* ordered Sr0.5Ca0.5Sb2 (space group P-1), biaxially strained by +1% in the (001) plane: PBEsol energy difference ΔE with respect to the unstrained lattice 1.449 meV atom⁻¹, average of the two in-plane principal stresses (tension taken as positive) 0.828 GPa
* 3C-silicon carbide, biaxially strained by +0.5% in the (111) plane: EDIP (force field) energy difference ΔE with respect to the unstrained lattice 0.819 meV atom⁻¹, average of the two in-plane principal stresses (tension taken as positive) 2.515 GPa
* B3 zinc oxide, uniaxial strain ∥ [110]: -2.4%, transverse dimensions constant: r2SCAN energy difference ΔE with respect to the unstrained lattice 4.810 meV atom⁻¹, axial stress under uniaxial loading (tensile positive) -5.484 GPa
* ferroelectric lithium niobate (space group R3c), biaxially strained by +1% in the (0001) plane: PBEsol energy difference ΔE with respect to the unstrained lattice 1.399 meV atom⁻¹, average of the two in-plane principal stresses (tension taken as positive) 2.100 GPa
* Al4GaN2As3 (space group R3m), biaxially strained by +0.75% in the (0001) plane: PET-MAD-S 1.6 (machine-learned potential) energy difference ΔE with respect to the unstrained lattice 1.090 meV atom⁻¹, average of the two in-plane principal stresses (tension taken as positive) 1.313 GPa
* In2Ga6Se7S (space group P3m1), +0.5% biaxial strain in the (0001) plane: PET-MAD-S 1.6+D3(BJ) (machine-learned potential) energy difference ΔE with respect to the unstrained lattice 0.438 meV atom⁻¹, average of the two in-plane principal stresses (tension taken as positive) 0.550 GPa
* Heusler SnRu2Zr, (001) in-plane biaxial strain of +1%, no out-of-plane cell relaxation: MACE-MPA-0 (machine-learned potential) energy difference ΔE with respect to the unstrained lattice 4.530 meV atom⁻¹, average of the two in-plane principal stresses (tension taken as positive) 4.202 GPa
* CZTS (space group I-42m), +2.25% uniaxial strain parallel to [100]: PBEsol energy difference ΔE with respect to the unstrained lattice 1.560 meV atom⁻¹, axial stress under uniaxial loading (tensile positive) 1.183 GPa
* alpha-B (space group R-3m), +0.75% uniaxial strain along [11-20]: r2SCAN energy difference ΔE with respect to the unstrained lattice 0.529 meV atom⁻¹, axial stress under uniaxial loading (tensile positive) 3.078 GPa
* AgLuFr2Br6 (space group Fm-3m), +1.5% uniaxial strain parallel to [110]: r2SCAN energy difference ΔE with respect to the unstrained lattice 0.628 meV atom⁻¹, axial stress under uniaxial loading (tensile positive) 0.375 GPa
* Al3InP2As2 (space group R3m), (0001) in-plane biaxial strain of +2%, no out-of-plane cell relaxation: r2SCAN energy difference ΔE with respect to the unstrained lattice 10.45 meV atom⁻¹, average of the two in-plane principal stresses (tension taken as positive) 3.490 GPa
* θ-Al2O3 (space group C2/m), +1% biaxial strain in the (001) plane: LDA energy difference ΔE with respect to the unstrained lattice 2.094 meV atom⁻¹, average of the two in-plane principal stresses (tension taken as positive) 3.981 GPa
* GaAl4P5 (space group I-4), +1.6% biaxial strain in the (001) plane: GFN1-xTB (tight binding) energy difference ΔE with respect to the unstrained lattice 3.208 meV atom⁻¹, average of the two in-plane principal stresses (tension taken as positive) 1.492 GPa
* Pd2CaAsP3 (space group Imm2), biaxially strained by -1.2% in the (001) plane: PBEsol energy difference ΔE with respect to the unstrained lattice 3.721 meV atom⁻¹, average of the two in-plane principal stresses (tension taken as positive) -2.613 GPa
* TlSbTeO6 (space group P312), biaxially strained by -2% in the (0001) plane: PBEsol energy difference ΔE with respect to the unstrained lattice 9.683 meV atom⁻¹, average of the two in-plane principal stresses (tension taken as positive) -4.724 GPa
* MnP-type platinum monogermanide, biaxially strained by +1.5% in the (100) plane: SevenNet-0 (machine-learned potential) energy difference ΔE with respect to the unstrained lattice 1.920 meV atom⁻¹, average of the two in-plane principal stresses (tension taken as positive) 1.214 GPa
* Al2In2PAs3 (space group R3m), under +3.38% shear between [1-100] and [11-20]: GFN1-xTB (tight binding) energy difference ΔE with respect to the unstrained lattice 1.312 meV atom⁻¹, shear stress τ 0.595 GPa
* ordered PtS0.5Se0.5 (space group P-4m2), -3% uniaxial strain parallel to [110]: PBEsol energy difference ΔE with respect to the unstrained lattice 1.913 meV atom⁻¹, axial stress under uniaxial loading (tensile positive) -0.935 GPa
* ZrHfS3Se (space group Pm), +1% uniaxial strain parallel to [001]: rVV10 energy difference ΔE with respect to the unstrained lattice 0.861 meV atom⁻¹, axial stress under uniaxial loading (tensile positive) 1.163 GPa
* Hf2GeN (space group P63/mmc), +2.4% biaxial strain in the (0001) plane: HSE06 (remark: doubtful) energy difference ΔE with respect to the unstrained lattice 13.36 meV atom⁻¹
* ZnHg4Se2Te3 (space group R3m), biaxially strained by -2% in the (11-20) plane: Stillinger-Weber (force field) energy difference ΔE with respect to the unstrained lattice 5.596 meV atom⁻¹, average of the two in-plane principal stresses (tension taken as positive) -1.509 GPa
* HP-SnPdLa, +4.5% uniaxial strain parallel to [11-20]: CHGNet 0.3.0 (machine-learned potential) energy difference ΔE with respect to the unstrained lattice 2.987 meV atom⁻¹, axial stress under uniaxial loading (tensile positive) 0.874 GPa
* Mo2SrBaO8 (space group Pm), biaxially strained by +1.6% in the (100) plane: r²SCAN+SOC energy difference ΔE with respect to the unstrained lattice 1.297 meV atom⁻¹, average of the two in-plane principal stresses (tension taken as positive) 0.801 GPa
* ordered Mg0.4Cd0.6Te (space group R3m), biaxially strained by -3% in the (10-10) plane: r2SCAN energy difference ΔE with respect to the unstrained lattice 11.68 meV atom⁻¹, average of the two in-plane principal stresses (tension taken as positive) -1.805 GPa
* silica (space group C2), uniaxial strain ∥ [100]: +1.5%, transverse dimensions constant: LDA energy difference ΔE with respect to the unstrained lattice 0.804 meV atom⁻¹, axial stress under uniaxial loading (tensile positive) 1.058 GPa
* 3R-MoSe2 (space group R3m), -2.4% uniaxial strain along [0001], other dimensions held: rev-vdW-DF2 energy difference ΔE with respect to the unstrained lattice 2.195 meV atom⁻¹, axial stress under uniaxial loading (tensile positive) -1.351 GPa
* CsMg4PAs2 (space group P4/mmm), +2% biaxial strain in the (100) plane, other dimensions held: LDA energy difference ΔE with respect to the unstrained lattice 4.716 meV atom⁻¹, average of the two in-plane principal stresses (tension taken as positive) 1.480 GPa
* GaAlB2Sb4 (space group Pmm2), +3% biaxial strain in the (001) plane, other dimensions held: PBEsol energy difference ΔE with respect to the unstrained lattice 18.85 meV atom⁻¹, average of the two in-plane principal stresses (tension taken as positive) 4.158 GPa
* SrPbSn2O6 (space group R3), +0.8% uniaxial strain along [0001]: PBEsol energy difference ΔE with respect to the unstrained lattice 0.207 meV atom⁻¹, axial stress under uniaxial loading (tensile positive) 0.552 GPa
* rock-salt MgSe (space group Fm-3m), -3% biaxial strain in the (001) plane, other dimensions held: PBEsol energy difference ΔE with respect to the unstrained lattice 22.45 meV atom⁻¹, average of the two in-plane principal stresses (tension taken as positive) -5.904 GPa
* strontium selenate (space group I4_1/a), biaxially strained by -2.25% in the (001) plane: PET-MAD-S 1.6 (machine-learned potential) energy difference ΔE with respect to the unstrained lattice 7.286 meV atom⁻¹, average of the two in-plane principal stresses (tension taken as positive) -3.900 GPa
* calcium trisulfide (space group Aea2), biaxially strained by -0.75% in the (001) plane: LDA energy difference ΔE with respect to the unstrained lattice 0.742 meV atom⁻¹, average of the two in-plane principal stresses (tension taken as positive) -0.675 GPa